DFT results

* (010) LaCrS3 surface [Pnma], film thickness 7.5 Å: HSEsol total magnetic moment per atom 0.60 μB per atom
* Pd13Cu3 [Amm2], neutral C interstitial (C_{i}), 32-site supercell: SOGGA N(E) within ~0.4 eV of EF 1.221 states/eV per atom
* HfZr3S8 [R-3m]: rev-vdW-DF2 minimum optical phonon frequency ω_min at the Γ point (imaginary modes negative) 52.66 cm-1
* Sc2Hf3N4 [P-3m1], Bi replacing Hf (BiHf) (3-fold site), on 1 of 12 sublattice sites: LDA (remark: doubtful: it includes the strain energy of another functional's geometry) energy of substitution 2.98 eV